Simulation summary

Crystal & Case & Functional & Average C–Si bond length (3 bonds of the defect C, 64-site supercell, single k-point) [Å] \\
\hline
c-elemental silicon & C substitutional complexed with an Au substitutional, charge +1, Cs but nearly C3v symmetry & PBEsol at r2SCAN's lattice & 1.951 \\